Calculations on RhPS (P213) with PBEsol+DMFT yield a maximum dynamically screened moment of a d shell in the paramagnetic state of 0.000 Bohr magnetons and a maximum instantaneous local moment of a d shell of 1.174 Bohr magnetons.
Calculations on HfZrNb2Sn2 (I4mm, No. 107) with PBEsol+DMFT yield a maximum dynamically screened moment of a d shell in the paramagnetic state of 0.095 Bohr magnetons and a maximum instantaneous local moment of a d shell of 1.725 Bohr magnetons.
With PBEsol+DMFT, we obtain for a neutral oxygen vacancy (V_{O}) (next to 2 Pt and 1 Ru) in RuPtO4 (P2_1/c, No. 14) (calculated in a cell of 24 atoms) a maximum dynamically screened moment of a d shell in the paramagnetic state of 0.915 Bohr magnetons and a maximum instantaneous local moment of a d shell of 1.798 Bohr magnetons.
With PBEsol+DMFT, we obtain for Br substituting for B in MnB2 (P6/mmm) (1 in 16) a maximum dynamically screened moment of a d shell in the paramagnetic state of 2.369 Bohr magnetons and a maximum instantaneous local moment of a d shell of 2.905 Bohr magnetons.
Calculations on Ti2Cr2CN3 (R-3m, No. 166) with PBEsol+DMFT yield a maximum dynamically screened moment of a d shell in the paramagnetic state of 2.298 Bohr magnetons and a maximum instantaneous local moment of a d shell of 2.773 Bohr magnetons.
Calculations on Hf3Co2Au3 (P-62m, No. 189) with PBEsol+DMFT yield a maximum dynamically screened moment of a d shell in the paramagnetic state of 0.103 Bohr magnetons, a maximum instantaneous local moment of a d shell of 1.405 Bohr magnetons and a mass enhancement m*/m of 1.136.
With PBEsol+DMFT, we obtain for La2Ir3Ni (R-3m, No. 166) a maximum dynamically screened moment of a d shell in the paramagnetic state of 0.088 Bohr magnetons and a maximum instantaneous local moment of a d shell of 1.059 Bohr magnetons.
With PBEsol+DMFT, we obtain for a palladium substitutional on iron (Pd_{Fe}) in tetrataenite (NiFe) (25% Pd substitution) a maximum dynamically screened moment of a d shell in the paramagnetic state of 2.497 Bohr magnetons and a maximum instantaneous local moment of a d shell of 2.731 Bohr magnetons.
With PBEsol+DMFT, we obtain for a neutral iron vacancy (V_{Fe}) (next to 4 Fe and 4 Mn) in MnFe3Co (I4mm, No. 107) (calculated in a cell of 25 atoms) a maximum dynamically screened moment of a d shell in the paramagnetic state of 2.219 Bohr magnetons and a maximum instantaneous local moment of a d shell of 2.864 Bohr magnetons.
With PBEsol+DMFT, we obtain for the (0001) facet of Mn3C2 (R-3c, No. 167) (8.8 Å thick layer) a maximum dynamically screened moment of a d shell in the paramagnetic state of 2.101 Bohr magnetons and a maximum instantaneous local moment of a d shell of 2.709 Bohr magnetons.
With PBEsol+DMFT, we obtain for PdNiP (P4/nmm) a maximum dynamically screened moment of a d shell in the paramagnetic state of 0.063 Bohr magnetons, a maximum instantaneous local moment of a d shell of 0.994 Bohr magnetons and a mass enhancement m*/m of 1.144.
With PBEsol+DMFT, we obtain for Fe3Ge (Pm-3m, No. 221) a maximum dynamically screened moment of a d shell in the paramagnetic state of 1.761 Bohr magnetons and a maximum instantaneous local moment of a d shell of 2.312 Bohr magnetons.
With PBEsol+DMFT, we obtain for a gallium substitutional on gold (Ga_{Au}) in Fe2RhAu (P4/mmm, No. 123) (1 in every 8 substituted) a maximum dynamically screened moment of a d shell in the paramagnetic state of 2.657 Bohr magnetons and a maximum instantaneous local moment of a d shell of 2.850 Bohr magnetons.
Calculations on the (100) surface of Ti2Ag (I4/mmm) (4.4 Å film) with PBEsol+DMFT yield a maximum dynamically screened moment of a d shell in the paramagnetic state of 0.644 Bohr magnetons, a maximum instantaneous local moment of a d shell of 1.784 Bohr magnetons and a mass enhancement m*/m of 1.534.
Calculations on Ag2InNiF8 (P2/m, No. 10) with PBEsol+DMFT yield a maximum dynamically screened moment of a d shell in the paramagnetic state of 1.898 Bohr magnetons and a maximum instantaneous local moment of a d shell of 1.925 Bohr magnetons.
With PBEsol+DMFT, we obtain for a neutral interstitial hydrogen atom (H_{i}) in MnS2 (Pm, No. 6) (calculated in a cell of 24 atoms) a maximum dynamically screened moment of a d shell in the paramagnetic state of 2.808 Bohr magnetons and a maximum instantaneous local moment of a d shell of 3.107 Bohr magnetons.
With PBEsol+DMFT, we obtain for a mercury substitutional on aluminum (Hg_{Al}) in C38-type MnAlGe (1 in every 8 substituted) a maximum dynamically screened moment of a d shell in the paramagnetic state of 2.330 Bohr magnetons and a maximum instantaneous local moment of a d shell of 2.820 Bohr magnetons.
With PBEsol+DMFT, we obtain for an atomically thin sheet of NbCrS5 (P2_1/m, No. 11) (1-layer slab) a maximum dynamically screened moment of a d shell in the paramagnetic state of 2.804 Bohr magnetons and a maximum instantaneous local moment of a d shell of 3.107 Bohr magnetons.
With PBEsol+DMFT, we obtain for the (100) facet of Hf3NbCN2 (I4mm, No. 107) (4.5 Å thick layer) a maximum dynamically screened moment of a d shell in the paramagnetic state of 0.113 Bohr magnetons, a maximum instantaneous local moment of a d shell of 1.651 Bohr magnetons and a mass enhancement m*/m of 1.051.
With PBEsol+DMFT, we obtain for CrPdAu2 (P4/mmm, No. 123) a maximum dynamically screened moment of a d shell in the paramagnetic state of 4.372 Bohr magnetons and a maximum instantaneous local moment of a d shell of 4.451 Bohr magnetons.
With PBEsol+DMFT, we obtain for the (11-20) facet of WTiSiC3 (P3m1, No. 156) (6.3 Å thick layer) a maximum dynamically screened moment of a d shell in the paramagnetic state of 0.110 Bohr magnetons, a maximum instantaneous local moment of a d shell of 1.487 Bohr magnetons and a mass enhancement m*/m of 1.049.
With PBEsol+DMFT, we obtain for Sc2Zr3Ti3P4 (Pmm2) a maximum dynamically screened moment of a d shell in the paramagnetic state of 0.251 Bohr magnetons, a maximum instantaneous local moment of a d shell of 1.659 Bohr magnetons and a mass enhancement m*/m of 1.113.
With PBEsol+DMFT, we obtain for Cu2InFeSe4 (I-42m, No. 121) a maximum dynamically screened moment of a d shell in the paramagnetic state of 3.191 Bohr magnetons and a maximum instantaneous local moment of a d shell of 3.289 Bohr magnetons.
With PBEsol+DMFT, we obtain for In2MnZr2Se6 (C2/m, No. 12) a maximum dynamically screened moment of a d shell in the paramagnetic state of 4.757 Bohr magnetons and a maximum instantaneous local moment of a d shell of 4.783 Bohr magnetons.
Calculations on a lithium substitutional on germanium (Li_{Ge}) in MnCo2Ge (Fm-3m, No. 225) (1 in every 8 substituted) with PBEsol+DMFT yield a maximum dynamically screened moment of a d shell in the paramagnetic state of 3.371 Bohr magnetons and a maximum instantaneous local moment of a d shell of 3.559 Bohr magnetons.
With PBEsol+DMFT, we obtain for a neutral iron vacancy (V_{Fe}) in Ti2FeCoSb2 (P-4m2, No. 115) (calculated in a cell of 24 atoms) a maximum dynamically screened moment of a d shell in the paramagnetic state of 0.956 Bohr magnetons and a maximum instantaneous local moment of a d shell of 1.875 Bohr magnetons.
Calculations on the (110) facet of HfIrCoAl (F-43m, No. 216) (6.5 Å thick layer) with PBEsol+DMFT yield a maximum dynamically screened moment of a d shell in the paramagnetic state of 0.380 Bohr magnetons, a maximum instantaneous local moment of a d shell of 1.473 Bohr magnetons and a mass enhancement m*/m of 1.322.
Calculations on VCu3O6 (Cmc2_1, No. 36) with PBEsol+DMFT yield a maximum dynamically screened moment of a d shell in the paramagnetic state of 0.818 Bohr magnetons and a maximum instantaneous local moment of a d shell of 0.949 Bohr magnetons.
Calculations on NiZnAs (F-43m, No. 216) with PBEsol+DMFT yield a maximum dynamically screened moment of a d shell in the paramagnetic state of 0.049 Bohr magnetons and a maximum instantaneous local moment of a d shell of 0.944 Bohr magnetons.
With PBEsol+DMFT, we obtain for an iron substitutional on titanium (Fe_{Ti}) (site 1 of 2) in HfTi5Nb2N8 (I4/mmm, No. 139) (10% Fe substitution) a maximum dynamically screened moment of a d shell in the paramagnetic state of 2.512 Bohr magnetons and a maximum instantaneous local moment of a d shell of 2.671 Bohr magnetons.
With PBEsol+DMFT, we obtain for Gd6FeBi2 (P-62m, No. 189) a maximum dynamically screened moment of a d shell in the paramagnetic state of 0.625 Bohr magnetons and a maximum instantaneous local moment of a d shell of 1.970 Bohr magnetons.
With PBEsol+DMFT, we obtain for Mn2Ag2AlS6 (C2/m, No. 12) a maximum dynamically screened moment of a d shell in the paramagnetic state of 2.620 Bohr magnetons and a maximum instantaneous local moment of a d shell of 2.930 Bohr magnetons.